Simulation summary

| crystal | space group | case | functional | remark | result |
|---|---|---|---|---|---|
| a-MoO3 with 4.1 OH/nm² (Mo native oxide model) | - | reaction pyridine → C5H4N* + H* (by C-H scission), supercell area of 1.46 nm² | r2SCAN+rVV10 | not checked against measurements; one patch of a glass that a learned potential made | ΔE_rxn (separated reactants → adsorbed products) -1.05 eV |
| a-InGaO (In:Ga = 1:2) | - | Ga atom (bonded to 6 O; to 5 O without the defect; 3.55 Å from the defect) at an O vacancy (charge +2; the missing O was bonded to 1 In and 2 Ga; nearest metals In at 1.9 Å, Ga at 2.0 Å, Ga at 2.1 Å, In at 3.3 Å and In at 3.4 Å) | DFT-r2SCAN | not checked against measurements; a learned potential made the glass; includes a lasting rearrangement of the glass; without the cell's charged background, about 0.2 eV higher per unit of positive charge; with the core hole its sign may differ | initial-state Ga 1s binding energy relative to the average for gallium in the defect-free film 0.00 eV; initial-state Ga 1s core-level shift (CLS) from the same atom's binding energy in the pristine structure 0.66 eV |
| reaction Al(CH3CH(CH2)CH3)I2* → Al(CH3CH(CH2)CH3)I* + I* on Al-terminated θ-CuAl2(001) | - | - | r2SCAN+rVV10//rev-vdW-DF2 | the same calculation in rev-vdW-DF2 missed its lab check | reaction barrier measured from the adsorbed reactant 0.22 eV; apparent activation energy relative to the gas-phase reactant -1.85 eV |
| gaseous SnOF⁻ | - | singlet, anion of: fluorooxotin | ωB97X-D3(BJ) | - | net Hirshfeld charge on the Sn atom 0.09 e; net Hirshfeld charge on the O atom -0.66 e; net Hirshfeld charge on the F atom -0.43 e |
| wurtzite ZnO with Mg on 66.7% of the cation sites | - | stress-free, one quasi-random Mg32Zn16O48 cell, uniform polarization reversal through the layered hexagonal structure | r2SCAN+rVV10 | not checked against measurements | energy offset of the reversed-polarization state from the starting state, without dopant migration -0.2 meV per formula unit |
| ZnGaInO4 | P2/m | pair made of antisite Zn on the Ga sublattice and H at an interstitial site, cation-ordered cell, minimum-energy defect configuration for every charge state | DFT-HSE06 | the supercell may bias an open shell's anisotropy; not checked against measurements | lowest diagonal component of the elastic dipole tensor in its principal axes, for charge state +1 and a Fermi level at the valence band edge (positive if it swells the crystal) 6.8 eV; P2 (principal elastic dipole components ordered P1 ≤ P2 ≤ P3, positive = expansive), q = +1, EF = E_VBM 8.0 eV; largest principal value of the elastic dipole tensor in charge state +1 with the Fermi level at the VBM (positive for lattice expansion) 14.0 eV |
| CH2NH2(ads) → CH2(ads) + NH2(ads) on Ru(10-15) | - | - | r2SCAN+rVV10//rev-vdW-DF2 | not checked against measurements | surface reaction energy ΔE, each adsorbate in its own cell -0.73 eV |
| cubic InAs | F-43m | C at an interstitial site | r2SCAN+rVV10 with HSE06 band edges | a lower state may be missing; a further charge may be stable; this method missed its lab check | most positive stable charge state 1 e; lower end of the stable charge-state range 0.00 e |
| N(CH3)2/Al3Sc(111), Al/Sc-terminated surface | - | A = 1.16 nm² | RPBE//rev-vdW-DF2 | not checked against measurements; the surface itself rearranges; at best metastable in rev-vdW-DF2; may be far too high, as forms that rebuild the surface were set aside | integral formation energy per adsorbate at 6.9 nm⁻² coverage, vs. CH4(g), NH3(g) and H2(g) 3.21 eV |
| Σ5 (310)[001] symmetric tilt grain boundary in fluorite NiSi2 | - | - | RPBE | not checked against measurements | grain boundary energy 0.690 J/m² |
| interstitial H in amorphous In-Ga-Zn oxide (In:Ga:Zn = 1:2:1) | - | 171-atom sample no. 1, Fermi level at the conduction band minimum, against ½H2 | HISS | a learned potential made the glass; not checked against measurements | defect formation energy at the lowest-energy site, q = +1 -0.56 eV; formation energy of the charge -1 defect at its most stable site, with only hydrides counted in the -1 state 0.04 eV |
| a-In–Ga–Zn–O with cation ratio In:Ga:Zn = 2:1:1 | - | H atom (of a hydroxyl; nearest O at 0.980 and 2.06 Å; its O has In at 2.16 Å (which has 5 O), In at 2.22 Å (6 O)) at interstitial H (charge +1; as a hydroxyl; nearest metals Zn at 2.5 Å, In at 2.6 Å, In at 2.7 Å, In at 2.9 Å and In at 3.2 Å) | HSE06 on r2SCAN geometries | such values missed their lab check, which had only other elements; a learned potential made the glass | ²H quadrupolar coupling constant (C_Q) 0.257 MHz; quadrupolar asymmetry parameter ηQ 0.03 |
| gaseous Si(iBu)F2⁻ | - | singlet, anion of: difluoro(isobutyl)silicon | ωB97X-D3(BJ) | - | zero-point vibrational energy (ZPVE) 3.441 eV |
| CoSi2 | Fm-3m | CaF2 prototype, tensile axis ∥ [111], all other σij = 0 | DFT-r2SCAN | the structure may change to another form before the highest stress | true tensile stress at 22.5% strain 32.4 GPa |
| the reaction SiF3I* → SiF3* + I* on Si-terminated tetragonal MoSi2(112) | - | - | rev-vdW-DF2 | - | stretched Si-I bond length in the TS geometry (bond breaking) 2.54 angstrom; ν_imag of the transition state (magnitude, slab frozen) 75 cm⁻¹; net QTAIM charge on the adsorbate in the transition state -0.26 e; ΔZPE‡ (forward) -0.02 eV |
| Ir2Lu5 | C2/c | r2SCAN-relaxed structure, b < c < a | r2SCAN + Boltzmann transport with a constant mean free path | this method missed its lab check | ordinary Hall coefficient R0 in the weak-field limit at 295 K, averaged over directions (negative for electron-like carriers) -5.40 ×10⁻¹⁰ m³/C |
| an isolated pair of neutral Ga and Ge atoms | - | lowest electronic state found, relative to the separate atoms | scalar-relativistic ωB97M-V | not checked against measurements | interatomic potential at 0.25 Å 10109.6 eV; interatomic potential at 0.3 Å 6672.0 eV; interatomic potential at 0.35 Å 4405.5 eV; interatomic potential at 0.4 Å 3007.7 eV; interatomic potential at 0.45 Å 2141.6 eV; interatomic potential at 0.5 Å 1566.9 eV |
| gas-phase reaction WO2Br → WOBr + O | - | - | PBE0-D3(BJ) | not checked against measurements | reaction enthalpy at 298 K 662.4 kJ mol⁻¹; reaction entropy at 298 K and 1 bar 142 J/(mol K) |
| gas-phase dissociative ionization e⁻ + HfMe(NMe2)2 → HfMe(NMe2) + NMe2⁺ + 2 e⁻ | - | - | r2SCAN-D4//ωB97X-D3(BJ) | not checked against measurements; the spin-orbit correction may lower a closed shell slightly too much; a ground state's spin is unsure; the ion is taken intact, though it has a lower isomer | thermochemical reaction threshold ΔE(0 K) 12.54 eV |
| CO2 adsorbed on hydroxylated monoclinic ZrO2(-111), with 4.5 bridging OH per nm² | - | coverage 0.75 per nm², intact | rev-vdW-DF2//r2SCAN+rVV10 | not checked against measurements; a bond of the surface opens | Ead (negative values indicate attraction to the surface) -0.86 eV |
| the aqueous cleavage of the Si-O bond of Si(OSiH3)(OH)2-OH (a cluster model of SiO2) by HF | - | 3 further explicit waters, etchant at 1 mol/L, associative path | ωB97M-V/SMD//B3LYP-D4 | this method missed its lab check; the change with temperature is unreliable | ΔG‡ at 80 °C (maximum rise in G from the reactants or any prior minimum) 66.1 kJ mol⁻¹; per-bond log10 TST rate (rate in s⁻¹) for 1 M etchant at T = 80 °C 3.1 |
| the reaction Rh(cod)(Cp)* → Rh(cyclo[CH2CH2CHCHCH2CHCHCH])(Cp)* + H* on Rh(111) precovered with 3.8 NH per nm² | - | 1.57 nm² cell, cod: 1,5-cyclooctadiene | RPBE//rev-vdW-DF2 | the reactant is unbound in this method, so this means little | reaction barrier measured from the adsorbed reactant 1.13 eV |
| c-Si | - | Sc at an interstitial site, charge 0, spin 3/2, about Td symmetry, nucleus: Si with 4 Si at 2.35 to 2.36 Å, 5.96 Å from the atom with the most spin, mean of 12 alike | DFT-HSE06 | the ground state is unsure; sensitive to the k-mesh | Voronoi spin population of the atom 0.008 electrons; local s-channel spin population (PAW-sphere projection) 0.002 electrons; p-projected spin magnetization within the atom's PAW sphere 0.001 electrons |
| amorphous SiO2 film surface with an areal OH density of 4.1/nm² | - | reaction [C4H9O3P]H* + MoO2Cl2 → [C4H9O3P]MoO2Cl* + HCl at a full inhibitor layer of butylphosphonic acid (bound by BuPO3H2 + OH* → PC4H10O3* + H2O; 3.4 per nm²), supercell area of 1.45 nm² | HSE06-D3(BJ)//r2SCAN+rVV10 | not checked against measurements; one patch of a glass that a learned potential made; the slab has a lower form | transition-state energy relative to the separated reactants -0.37 eV; Ea from the adsorbed state 0.47 eV |
| α-Al2O3 | - | pair made of F at the O position and an Al monovacancy, lowest-energy configuration for each charge state | DFT-HSE06 | not checked against measurements | shift of the defect formation energy on -1.5% hydrostatic volume change, q = -2, Fermi level pinned at the valence band maximum 103 meV; shift of the defect formation energy on +1.5% hydrostatic volume change, q = -2, Fermi level pinned at the valence band maximum -120 meV; ΔE_form (-2% biaxial strain, (001) plane, q = -2, EF at VBM) -109 meV; ΔE_form (+2% biaxial strain, (001) plane, q = -2, EF at VBM) -451 meV; ΔE_form (-1% strain, uniaxial stress ∥ [100], q = -2, EF at VBM, most stable orientation) -26 meV; ΔE_form (+1% strain, uniaxial stress ∥ [100], q = -2, EF at VBM, most stable orientation) -83 meV |
| polar orthorhombic (Pca21) ZrO2 with Y on 6.25% of the cation sites, Ga on 6.25% of the cation sites and compensating vacancies on 3.12% of the O sites | - | stress-free, one quasi-random Zr28Y2Ga2O62 cell, lowest unconstrained path found for polarization reversal in 32 formula units | r2SCAN+rVV10 | not checked against measurements | activation barrier for ferroelectric switching 59.7 meV per formula unit |
| the aqueous cleavage of the Si-Si bond of Si(SiH3)F2-SiH3 (a cluster model of silicon) by HF with acetic acid | - | 3 further explicit waters, etchant at 1 mol/L, its parts already together, associative path | ωB97M-V/C-PCM//B3LYP-D4 | this method missed its lab check; rough, as its top isn't a saddle; B3LYP-D4 and ωB97M-V disagree, so the saddle may be misplaced | ΔG‡ at 25 °C (maximum rise in G from the reactants or any prior minimum) 92.9 kJ mol⁻¹; log10 of the per-bond transition state theory rate in s⁻¹ at 25 °C with 1 M preformed etchant complex -3.5 |
| dissociative electron attachment to gas-phase HfCl2(OH) yielding HfCl(OH)⁻ + Cl | - | - | r2SCAN-D4//ωB97X-D3(BJ) | not checked against measurements | thermochemical reaction threshold ΔE(0 K) 4.66 eV |
| amorphous indium gallium oxide with In:Ga = 2:1 | - | - | DD-PBE0 | a learned potential made the glass | ion-clamped dielectric constant 3.86 |
| P-doped amorphous SiO2 (PSG) with eight Si atoms for every P atom (simulation cell Si32P4O74) | - | reaction Si-O + HCl → Si-Cl + H-O of one molecule with one Si-O bond, breaking one 1.63 Å bond, chosen for its low saddle-point energy, between an attacked Si with 4 O ligands and a leaving O linking 2 Si at an angle of 137° | rev-vdW-DF2 on r2SCAN+rVV10 geometries | barely checked against measurements; the glass is a bond-switching model; probably about 0.2 eV too low, to judge by coupled cluster on molecules; the highest of 2 saddles | E(TS) − E(free molecule) − E(empty glass) 0.69 eV; transition-state energy above the molecule's lowest state beside the bond 1.07 eV |
| Al3Ti | I4/mmm | interstitial Cl diffusion, along the fastest axis, parallel to the (001) plane, HCl and H2 partial pressures of 1 bar each, dilute-solution approximation, compound formation neglected | r2SCAN + harmonic transition-state theory | not checked against measurements | log10 P (permeability in atoms/m/s, T = 100 °C) -50.0; log10 P (permeability in atoms/m/s, T = 400 °C) -20.1; log10 P (permeability in atoms/m/s, T = 800 °C) -6.2 |
| gas-phase dissociative electron attachment e⁻ + Mo(PMe3)2 → Mo(PMe3)⁻ + PMe3 | - | - | B2GP-PLYP-D3(BJ)//ωB97X-D3(BJ) | not checked against measurements; spin-contaminated; an electronic state is unsure | thermochemical reaction threshold ΔE(0 K) 1.22 eV |